First-principles data

Crystal  Symmetry  Method  E_f [eV per atom]
La12Ni23Rh36Cu  P-6m2  r²SCAN  -0.4